Calculated properties

## CoSi in P213, F trapped at a vacancy of Si, F next to 6 Co and 3 Si, including the vacancy's formation, F taken from HF with release of H2, removed Si referred to the pure element
RPBE on rescaled r2SCAN geometries results
remark: not checked against measurements
solution energy (without zero-point energy): 5.01 eV
solution energy (with zero-point energy from r2SCAN): 4.93 eV

## additional ruthenium atom in the amorphous Al2SiO5 matrix, charge -1, Fermi level at the gap centre, ⟨lowest-energy site⟩ averaged over the simulation cells
r2SCAN+rVV10 on r2SCAN geometries results
remark: not checked against measurements; a learned potential made the glass
solution energy (against bulk Ru): 4.81 eV
solution energy (against a free Ru atom): -1.86 eV

## P-doped silica glass (PSG, atomic P/Si = 1/8, Si32P4O74 supercell), one H2 molecule, deepest energy well in a single cell, centered 2.94 Å from the closest atom of the undisturbed matrix, with a closest contact of 2.75 Å between H and O
r2SCAN+rVV10 results
remark: not checked against measurements; the glass is a bond-switching model
solution energy (from the free gas, negative if bound): -0.14 eV
zero-point correction to the solution energy: 0.08 eV

## Al3Sc in Pm-3m, Pd_Sc center, chemical potentials bounded by the elemental phases or spontaneous vacancy formation, competing compounds not considered
PBEsol on r2SCAN geometries results
remark: not checked against measurements
solution energy (Al-rich, Pd from bulk Pd): -0.65 eV
solution energy (Sc-rich, Pd from bulk Pd): 1.24 eV

## excess Ru atom in borophosphosilicate glass with B/Si = 3/14 and P/Si = 2/14, charge state q = 0, lowest-energy site per supercell, averaged over supercells
PBEsol on r2SCAN geometries results
remark: not checked against measurements; the glass is a bond-switching model
solution energy (against bulk Ru): 4.88 eV
solution energy (against a free Ru atom): -2.89 eV

## Ga2O3 in the amorphous state, one H2O molecule, deepest energy well in a single cell, centered 2.24 Å from the closest atom of the undisturbed matrix, with a closest contact of 1.68 Å between H and O
r2SCAN on r2SCAN+rVV10 geometries results
remark: not checked against measurements; a learned potential made the glass; for the intact gas, which may also react with the glass
solution energy (from the free gas, negative if bound): -0.16 eV

## amorphous Si40O40N18C10H14 cell representing SiOCN with 11 at.% H, one He atom, deepest energy well in a single cell, centered 2.91 Å from the closest atom of the undisturbed matrix, with a closest contact of 2.92 Å between He and H
rev-vdW-DF2 on r2SCAN+rVV10 geometries results
remark: not checked against measurements; the glass is a bond-switching model
solution energy (from the free gas, negative if bound): -0.06 eV

## Si2Ti in Fddd, Mn_Si center
r2SCAN meta-GGA results
remark: not checked against measurements
solution energy (against bulk Mn and bulk Si): 1.25 eV

## CoAl in Pm-3m, F trapped at a vacancy of Co, F next to 1 Co and 4 Al, including the vacancy's formation, F taken from HF with release of H2, removed Co referred to the pure element
PBEsol on rescaled r2SCAN geometries results
remark: not checked against measurements; run without spin, though r2SCAN would give the crystal moments
solution energy (without zero-point energy): 2.49 eV
solution energy (with zero-point energy from r2SCAN): 2.41 eV

## an extra Ca atom in organosilicate glass (SiCOH) with one methyl group to each Si, charge 0, mean over cells' lowest sites
HSE06 on r2SCAN geometries results
remark: not checked against measurements; the glass is a bond-switching model
solution energy (against a free Ca atom): -1.53 eV

## RhSi in Pnma, O trapped at a vacancy of Si, O coordination: 2 Si + 1 Rh, incl. E_f(V_Si) vs. elemental Si, O source: H2O, H2 released
r2SCAN meta-GGA results
remark: not checked against measurements
solution energy (without zero-point energy): 4.01 eV
solution energy (with zero-point energy): 3.77 eV

## hydrogenated amorphous carbon with 36 atomic percent hydrogen (simulated as C96H54), one Cl2 molecule, deepest energy well in a single cell, centered 1.14 Å from the closest atom of the undisturbed matrix, with a closest contact of 2.44 Å between Cl and H
rev-vdW-DF2 on r2SCAN+rVV10 geometries results
remark: not checked against measurements; the glass is a bond-switching model; for the intact gas, which may also react with the glass
solution energy (from the free gas, negative if bound): 1.62 eV